First-principles data

According to BEEF-vdW, La2PdZnAs2O2 in P-4m2 has an electronic density of states near the Fermi level (within about 0.4 eV) of 0.399 states/eV per atom.